| compound | symmetry | theory | G0W0 band narrowing at the Fermi level (r2SCAN starting point) [%] | occupied bandwidth from G₀W₀ on top of r²SCAN [eV] | Fermi-level renormalisation factor Z from single-shot GW on r²SCAN |
|---|---|---|---|---|---|
| Ba5 Br5 Ge1 | C2/m | G₀W₀@r2SCAN | -3 | 0.43 | 0.595 |
| F1 N2 Na2 | R$\bar{3}$m | G₀W₀@r2SCAN | 12 | 0.64 | 0.475 |
| 1T'-TaTe$_{2}$ | - | G₀W₀@r2SCAN | -1 | 6.47 | 0.685 |
| Bi4 Ga1 Te7 | P$\bar{3}$m1 | G₀W₀@r2SCAN | -6 | 6.53 | 0.737 |
| Ba4OF3 | R-3m | G₀W₀@r2SCAN | 8 | 1.41 | 0.638 |
| K1 Pb4 S5 | C2/m | G₀W₀@r2SCAN | -1 | 4.56 | 0.665 |
| Bi2Ta3S6 | P63/mcm | G₀W₀@r2SCAN | -1 | 7.34 | 0.689 |
| Ba1 Bi1 Sn2 | Cm | G₀W₀@r2SCAN | 1 | 4.40 | 0.733 |
| In1 Sn3 Te4 | P4/mmm | G₀W₀@r2SCAN | -3 | 8.34 | 0.731 |
| TlSe-type InGaTe2 | I4/mcm | G₀W₀@r2SCAN | -21 | 7.39 | 0.756 |
| In3 Te2 | R$\bar{3}$m | G₀W₀@r2SCAN | -2 | 7.39 | 0.714 |
| Bi2Te3-type In$_{2}$Te$_{3}$ | - | G₀W₀@r2SCAN | -5 | 6.41 | 0.705 |
| Se1 Ta1 | R$\bar{3}$m | G₀W₀@r2SCAN | -5 | 7.24 | 0.687 |
| Bi4SeS2 | R-3m | G₀W₀@r2SCAN | -6 | 6.28 | 0.724 |
| Bi4InTe7 | P-3m1 | G₀W₀@r2SCAN | -7 | 6.04 | 0.745 |
| Hf2 Se3 | Cc | G₀W₀@r2SCAN | -1 | 7.58 | 0.692 |
| Ti2 Zr1 | P6/mmm | G₀W₀@r2SCAN | 9 | 6.19 | 0.65 |
| Ge4 Sb1 Te5 | Immm | G₀W₀@r2SCAN | -4 | 10.28 | 0.744 |
| Na1 S8 Sn4 | F$\bar{4}$3m | G₀W₀@r2SCAN | -5 | 0.59 | 0.632 |
| MgIn5S8 | F-43m | G₀W₀@r2SCAN | -9 | 1.57 | 0.668 |
| 1T-LiTiSe$_{2}$ | P$\bar{3}$m1 | G₀W₀@r2SCAN | 10 | 6.60 | 0.524 |
| Ba2 Nb1 S4 | I4/mmm | G₀W₀@r2SCAN | 1 | 6.68 | 0.617 |